1. splitting of CCHC(C)CO* into co-products CCHCC* and CO* on the (10$\bar{1}$1) face of ruthenium: harmonic transition-state theory on r2SCAN+rVV10//rev-vdW-DF2 (remark: the same calculation in rev-vdW-DF2 missed its lab check on barriers) log10 k$_f$(200 °C) in s⁻¹ 8.0, log10 k$_f$(300 °C) in s⁻¹ 9.0, log10 k$_f$(400 °C) in s⁻¹ 9.7, log10 of the reverse rate constant in s⁻¹ at 300 °C, per site at unit coverages 1.4
2. elementary step cyclo[C(CHCH)CHCHCHCHCH]* + O* -> cyclo[C(CHCH)CCHCHCHCH]* + OH* on the Mo(321) surface: harmonic transition-state theory on optB88-vdW//rev-vdW-DF2 (remark: the same calculation in rev-vdW-DF2 missed its lab check on barriers; the barrier may be too low, as DFT didn't follow the whole path; a lower minimum lies just before the saddle) log10 of the forward rate coefficient in s⁻¹ per surface site at 200 °C, for unit coverages of the reactants -1.0, log10 of the forward rate coefficient in s⁻¹ per surface site at 300 °C, for unit coverages of the reactants 1.4, log10 of the forward rate coefficient in s⁻¹ per surface site at 400 °C, for unit coverages of the reactants 3.1